Simulation summary

At the PBEsol level, Mg2(BO3)F (Pnma) shows a crystallographic density D_x of 3.07 g/cc and a decomposition energy ΔE_d (compound minus competing phases) of 7 meV per atom.